Computed values

An ultrathin sheet of ordered WSe1.5Te0.5 (uniaxial ΔL/L_0 = +2.25% along the in-plane direction orthogonal to a shortest lattice vector) was studied in MACE-MPA-0 (machine-learned potential), where its strain energy E_s equals 5.017 meV per atom and its uniaxial stress (tension positive) equals 2.144 N/m.